DFT results

gas-phase protolysis Pt(CH3)3Cp + HBr → Pt(CH3)2CpBr + CH4 | transition-state theory with Eckart tunneling on PBE0-D3(BJ)//ωB97X-D3(BJ) (remark: the same calculation in ωB97M-V missed its lab check on rates) | log10 rate constant (cm3 molecule-1 s-1, 100 °C, high-P limit) -27.5 | log10 rate constant (cm3 molecule-1 s-1, 200 °C, high-P limit) -24.6 | log10 rate constant (cm3 molecule-1 s-1, 300 °C, high-P limit) -22.7 | log10 rate constant (cm3 molecule-1 s-1, 400 °C, high-P limit) -21.3
non-crystalline In-Zn oxide of metal composition In:Zn = 1:3, O atom (bonded to 2 In and 2 Zn; to 1 In and 2 Zn without the defect; 3.82 Å from the defect) at an O vacancy holding one H (charge -1; as H on metal; the missing O was bonded to 3 In and 1 Zn; nearest metals Zn at 1.8 Å, In at 1.9 Å, Zn at 2.0 Å, In at 2.8 Å and In at 3.7 Å) | r2SCAN (remark: such values missed their lab check; a learned potential made the glass; it may ionize in a larger cell; metals trap two of the electrons, and in HSE06 such forms are almost never as stable as charge +1; includes a lasting rearrangement of the glass) | ¹⁷O C_Q 1.73 MHz | electric-field-gradient (EFG) asymmetry η 0.49
Y2O3 (amorphous), one N2 molecule, at the migration bottleneck of one glass model, centred 1.82 Å from the nearest atom before gas insertion, tightest contact 2.18 Å from guest N to host O | PBE0-D3(BJ) on r2SCAN+rVV10 geometries (remark: not checked against measurements; a learned potential made the glass; bonds of the glass change; the gas is partly an ion, which semilocal DFT favours; a lower path may be missing) | activation energy of permeability (peak of the lowest-barrier path across the glass, gas-phase reference) 3.49 eV | ETS − E_min for diffusion (TS: highest point of the easiest path through the glass, min: lowest-energy site) 2.67 eV
the aqueous cleavage of the In-O bond of In(OH)2(H2O)-OIn(OH)2(H2O) (a cluster model of In2O3) by F⁻, 3 further explicit waters, etchant at 1 mol/L, a path on which the metal first binds the new group | r2SCAN-D4/SMD//B3LYP-D4 (remark: this method missed its lab check; the metal has fewer neighbors than in many solids, so may react far more easily than its film; the metal may hold too few waters; ωB97M-V's barriers on metals are below measured ones; forms with a further bridge, which can be much lower, were left out) | ΔG‡(25 °C, largest rise from reactants or any earlier minimum) 35.1 kJ/mol | log₁₀(k_TST/s⁻¹) per bond (25 °C, [etchant] = 1 M) 6.6
polar orthorhombic (Pca21) HfO2 with Al on 6.25% of the cation sites and Ta on 6.25% of the cation sites, polar-phase (001) in-plane lattice, ε∥ = -2%, this phase in its lowest-energy epitaxial orientation, single quasirandom Hf28Al2Ta2O64 supercell | LDA (remark: not checked against measurements) | shortest cell edge in the pseudocubic setting 4.842 Å | middle pseudocubic lattice parameter 5.075 Å | longest pseudocubic lattice constant 5.190 Å
Hf adatom on Re(0001) | r2SCAN+rVV10 | nearest-neighbor Re distance at the lowest-energy site 2.58 Å | adsorption height at the most stable site, measured from the clean surface's topmost atom 2.01 Å | Bader charge at the lowest-energy site 1.00 e | absolute value of the Hirshfeld-projected spin moment on the adatom, most stable site 0.00 Bohr magnetons | hcp versus fcc hollow energy difference, hcp minus fcc 0.222 eV
InGaZnO4 (amorphous, 6.9 surface OH per nm²), Zn atom (bonded to 2 C, and to O of the surface) of intact adsorbed ZnEt2, at a coverage of 0.43/nm² | HSE06 ΔSCF on r2SCAN+rVV10 geometries (remark: its lab check passed, but had no case like this; one small patch, and a learned potential made the glass; the surface is metastable, as it has a lower form) | zinc 2p3/2 core-electron binding energy shift (ΔCEBE) from the same level in the substrate 0.50 eV
Si(100)-(2×1), with one NH2 and one H on each dimer, and every NH2 on the same side of the row, etch step (*Si)2(*SiH)Si(NH2) + HBr(g) → (*Si)2(*SiH)SiBr + NH3(g) (HBr replacing NH2), 1.18 nm² cell | RPBE//r2SCAN+rVV10 (remark: r2SCAN+rVV10 missed its lab check on barriers; a higher saddle may lie on the way; a lower path may exist; the saddle covers only a later part of the step) | forward barrier from the adsorbed state 0.53 eV | ΔETS vs. isolated reactants 0.04 eV
amorphous indium gallium zinc oxide with an atomic ratio of In:Ga:Zn = 1:1:4, O atom (bonded to 1 In, 1 Ga and 2 Zn at 1.88 to 2.24 Å), melt-quench model no. 5, without defects | r2SCAN (remark: such values missed their lab check; a learned potential made the glass) | ¹⁷O C_Q 2.89 MHz | electric-field-gradient (EFG) asymmetry η 0.35
SiGe (F-43m) with V on 6.25% of the Si sites (1.5×10²¹ cm⁻³), ordered alloy, periodic array of neutral dopants, at the undoped r2SCAN lattice, no spin-orbit coupling | LAK on r2SCAN geometries (remark: not checked against measurements) | mean energy of the minority-spin V d level in the conduction band relative to the VBM 2.61 eV | lower edge of the minority-spin V d resonance in the conduction band relative to the valence band maximum 1.61 eV | top of the minority-spin-channel V d band inside the conduction band, referenced to the VBM 3.93 eV | fractional occupation of the conduction-band V d level in the minority spin channel 0.0 % | minority-spin V d conduction-band level weight on V 43 %
H2O2-induced Ge–Ge bond oxidation in a Ge(OH)F2-GeH3 cluster modeling elemental Ge under aqueous conditions, reactants plus 3 explicit H2O, etchant conc. 1 M, multistep oxidative route | r2SCAN-D4/SMD//B3LYP-D4 (remark: this method missed its lab check; B3LYP-D4 and ωB97M-V disagree, so the saddle may be misplaced; a lower path may exist; ωB97M-V's barriers for Ge and SiGe are far above those from measured etch rates) | ΔG‡(25 °C, largest rise from reactants or any earlier minimum) 73.3 kJ/mol | log₁₀(k_TST/s⁻¹) per bond (25 °C, [etchant] = 1 M) -0.1
clean (001)-oriented slab of monoclinic WO3, etch step F2(g) → F (on 1 O) + F (on 1 W) (F2 breaking its F-F bond), cell area 1.08 nm² | transition-state theory on RPBE//r2SCAN+rVV10 (remark: not checked against measurements; a lower path may exist) | log10 of the rate per vacant site in s⁻¹ for barrier crossing from the gas phase, 1 Torr and 25 °C -6.0 | log10 of the rate per vacant site in s⁻¹ for barrier crossing from the gas phase, 1 Torr and 250 °C -2.6 | log10 of the rate per vacant site in s⁻¹ for barrier crossing from the gas phase, 1 Torr and 600 °C -0.7
α-Ga2O3 (R-3c, No. 167), Ir-on-Ga substitution (Ir_Ga) | DD-RSH-CAM | nearest-neighbour Ir–O distance, charge state +1 1.97 Å | Ir off-site displacement, q = +1 0.13 Å | nearest-neighbour Ir–O distance, charge state 0 2.03 Å | Ir off-site displacement, q = 0 0.13 Å
the reaction Ru(C2H5)Cp(CO)2* → Ru(C2H4)Cp(CO)2* + H* on Ru(0001) | harmonic transition-state theory on RPBE//rev-vdW-DF2 (remark: a ligand is bound by another atom than usual; an adsorbate's ring lies on the surface, and has nearly left its metal) | log10 of the reverse rate coefficient in s⁻¹ per surface site at 300 °C, for unit coverages of the reacting species -4.8
amorphous indium gallium zinc oxide with an atomic ratio of In:Ga:Zn = 3:2:1, O atom (bonded to 2 In and 1 Zn at 1.97 to 2.11 Å), melt-quench model no. 4, without defects | r2SCAN (remark: such values missed their lab check; a learned potential made the glass) | ¹⁷O C_Q 4.49 MHz | electric-field-gradient (EFG) asymmetry η 0.37
alpha-Al2O3 (R-3c), interstitial Ag, charge +2, spin 1/2, about Ci symmetry, nucleus: Ag with 6 O at 2.07 to 2.18 Å and 2 Al at 2.30 Å, part of the defect and with the most spin | HSE06 (remark: transition-metal guests' couplings missed their lab check; the orbital term is left out, and may be large) | anisotropic ¹⁰⁷Ag hyperfine constant b (A∥ = a + 2b) 32.7 MHz